DFT results

An O atom (bonded to 1 In and 2 Ga at 1.86 to 2.09 Å) in amorphous InGaZnO4 of low density (4.75 g/cm³) (defect-free, quenched sample 8) was studied in LAK on r2SCAN geometries (remark: such values missed their lab check; a learned potential made the glass), where its C_Q (e²qQ/h) of ¹⁷O equals 4.72 MHz.